Computed values

Task: estimate the LAK on r2SCAN geometries result for a Ga atom (with a share of the trapped electrons; neighbours O at 1.79, 1.97 and 1.99 Å; nearest metal Ga at 2.44 Å; 1.23 Å from the defect) at an O vacancy (charge 0; the missing O was bonded to 2 Ga and 1 Zn; nearest metals Ga at 1.2 Å, Ga at 1.5 Å, Zn at 2.7 Å, Ga at 3.5 Å and Zn at 3.6 Å) in a-Ga-Zn-O (cation ratio Ga:Zn = 2:1) (remark: such values missed their lab check; a learned potential made the glass; includes a lasting rearrangement of the glass).
Answer: quadrupole interaction constant C_Q of the ⁷¹Ga nucleus -40.3 MHz and EFG asymmetry parameter η 0.06

Task: estimate the PBEsol on HSE06 geometries result for Fe on Al's site in wurtzite AlN (space group P63mc) (charge -1, spin 2, about Cs symmetry, nucleus: Fe with 4 N at 2.02 to 2.08 Å, part of the defect and with the most spin) (remark: transition-metal guests' couplings missed their lab check; not a gapped ground state in this method; the orbital term is left out, and may be large).
Answer: ⁵⁷Fe Fermi contact coupling -11.5 MHz and anisotropic ⁵⁷Fe hyperfine coupling constant b (A∥ = a + 2b) 3.48 MHz

Task: estimate the ωB97X-D3(BJ) result for the transition state of the gas-phase protolysis Rh(EtCp)(cod) + CH3OH → Rh(CH3O)(cod) + EtCpH (singlet path; EtCpH: 1-ethylcyclopentadiene, cod: 1,5-cyclooctadiene).
Answer: incipient H–C bond distance 1.25 Å and H–C Mayer bond order (forming bond) 0.63

Q: What does BEEF-vdW on rescaled rev-vdW-DF2 geometries give for N penetration into stepped Ru(10-15) (1.0 N atoms/nm², from its most stable site up to 2.15 Å deep to that 2.15 to 4.3 Å deep) (remark: not checked against measurements; not the effective barrier, as the route passes a lower minimum that would trap the atom)?
A: The E_TS − E_IS without zero-point energy is 2.41 eV.

Task: estimate the r2SCAN result for Ag at the Σ3 (111)[1-10] symmetric tilt grain boundary of bcc W (one solute atom per 0.70 nm²) (remark: only its sign was checked against measurements).
Answer: change in Griffith work of interfacial separation per solute atom (Rice-Wang, negative if embrittling), solute at the energetically preferred site on either fracture surface -1.57 eV and change in ideal work of separation per area, solute in its most stable free-surface site on either side -0.36 J/m²

Q: What does G0W0@ωB97X-D3(BJ)//ωB97X-D3(BJ) give for gaseous SiF2(OSiMe3) (name: difluoro(trimethylsiloxo)silicon) (remark: not checked against measurements)?
A: The binding energy of occupied level 19, counted from the highest, with levels of like energy grouped is 19.7 eV, the binding energy of occupied level 20, counted from the highest, with levels of like energy grouped is 22.4 eV, the binding energy of occupied level 21, counted from the highest, with levels of like energy grouped is 23.4 eV, the binding energy of occupied level 22, counted from the highest, with levels of like energy grouped is 31.1 eV, the binding energy of occupied level 23, counted from the highest, with levels of like energy grouped is 37.2 eV and the binding energy of occupied level 24, counted from the highest, with levels of like energy grouped is 37.7 eV.

Task: estimate the HISS result for C on Si's site next to Ge on Si's site in alpha-quartz SiO2 (space group P3221) (net spin 1 μB at charge +1 and 0 μB at charge 0).
Answer: generalised configuration coordinate offset ΔQ between the +1 and 0 charge states 6.21 amu^½ Å and peak atomic displacement for the +1/0 charge-state pair 0.75 Å

Q: What does HSE06 give for an O vacancy with added F near the interface of Al2O3 on Ga-terminated GaAs(001) (0.1 Å into the amorphous Al2O3 from interface 1, the upper cation-terminated (001) face of GaAs against Al2O3) (remark: one site in one model; shallow levels aren't counted)?
A: The equilibrium trap charge state with the Fermi level at E_v of GaAs is 1 e and the stable charge state at the CBM of GaAs is -1 e.

Task: estimate the LDA result for NaCl-type AlN with 4.17% Be and 4.17% Sn substitution on the cation sublattice (stress-free, one quasi-random Al44Be2Sn2N48 cell) (remark: the same calculation in HSE06 missed its lab check).
Answer: theoretical VBM–CBM gap (counting any defect levels) 3.63 eV

Q: What does binary-encounter-Bethe (BEB) theory on G0W0 levels//ωB97X-D3(BJ) give for gaseous N2H (name: diazenyl radical) (remark: not checked against measurements)?
A: The total EI cross section (10 eV) is 0.0329 Å², the total EI cross section (12 eV) is 0.146 Å², the total EI cross section (15 eV) is 0.315 Å², the total EI cross section (20 eV) is 0.976 Å², the total EI cross section (30 eV) is 2.14 Å² and the total EI cross section (50 eV) is 3.27 Å².

Task: estimate the PBEsol on HSE06 geometries result for a gold substitutional on hafnium (Au(Hf)) in hafnium zirconate (space group No. 7) (polar orthorhombic phase, Hf and Zr in alternate (001) planes, charge 0, spin 1/2, about C1 symmetry, nucleus: Au with 5 O at 2.00 to 2.20 Å, part of the defect, 2.2 Å from the atom with the most spin) (remark: transition-metal guests' couplings missed their lab check; the orbital term is left out, and may be large).
Answer: ¹⁹⁷Au isotropic hyperfine coupling constant 68.8 MHz and ¹⁹⁷Au hyperfine anisotropy parameter (A_∥ − a_iso)/2 15.0 MHz

Q: What does r2SCAN give for an O atom (bonded to 4 In; 3.03 Å from the defect) at an O vacancy holding one H (charge -1; as H on metal; the missing O was bonded to 4 In; nearest metals In at 1.9 Å, In at 2.2 Å, In at 2.4 Å, In at 2.4 Å and In at 3.4 Å) in am-In2O3 (remark: such values missed their lab check; a learned potential made the glass; it may ionize in a larger cell; metals trap two of the electrons, and in HSE06 such forms are almost never as stable as charge +1; includes a lasting rearrangement of the glass)?
A: The ¹⁷O C_Q is -1.69 MHz and the EFG asymmetry parameter η is 0.81.

Task: estimate the r2SCAN result for Os on Mo's site in Mo (space group Im-3m).
Answer: q_Bader(Os) -1.23 e, magnetic moment on the Os atom 0 Bohr magnetons, trace of the relaxation volume tensor -1.5 Å^3 and shortest Os-Mo interatomic distance 2.74 Å

Task: estimate the PBE0-D3(BJ) on r2SCAN+rVV10 geometries result for one Ar atom in Hf2Si2O5N2 in non-crystalline form (at one cell's lowest site, centred 2.68 Å from the nearest atom of the undisturbed glass, closest contact Ar to O 2.84 Å) (remark: not checked against measurements; a learned potential made the glass).
Answer: E(host + dissolved gas) − E(host) − E(free gas) 0.12 eV

Task: estimate the ωB97X-D3(BJ) result for the transition state of the gas-phase ligand exchange Pt(CH3)3Cp + SiH3N(CH3)2 → Pt(N(CH3)2)(CH3)2Cp + SiH3CH3 (singlet path).
Answer: interatomic distance R(Pt-C) of the cleaving bond 2.31 Å, Mayer bond order for the Pt-C bond being cleaved 0.36, interatomic distance R(Si-N) of the cleaving bond 1.95 Å, Mayer bond order for the Si-N bond being cleaved 0.62, incipient Pt–N bond distance 2.12 Å and Pt–N Mayer bond order (forming bond) 0.39

Q: What does LDA give for tetragonal P42/nmc Hf0.25Zr0.75O2 with Sc substituting 12.5% of the cation sites and charge-compensating vacancies on 3.12% of the O sites (stress-free, one quasi-random Zr21Hf7Sc4O62 cell) (remark: the same calculation in r2SCAN+rVV10 missed its lab check)?
A: The mean static dielectric constant at fixed strain is 34.9, the lowest principal static dielectric constant at constant strain is 23.2, the intermediate principal value of the clamped static dielectric tensor is 38.5 and the highest principal static relative permittivity at constant strain is 43.2.